Simulation summary

Crystal & System & Method & Remark & Result \\
\hline
amorphous ternary oxide containing gallium and zinc in a mole ratio of 2 to 1 & O atom (bonded to 1 Ga and 2 Zn at 1.82 to 1.94 Å), melt-quench model no. 3, without defects & LAK on r2SCAN geometries & such values missed their lab check; a learned potential made the glass & C_Q (e²qQ/h) of ¹⁷O 3.82 MHz \\
silicon-doped GaP (F-43m) with a dopant concentration of 3.9×10²⁰ atoms/cm³ (1.56% of the gallium replaced) & neutral dopants in a periodic supercell, undoped r2SCAN lattice parameters, without SOC & r2SCAN & the same calculation in HSE06 missed its lab check & theoretical doping-induced band gap change between the host-like band edges -0.043 eV \\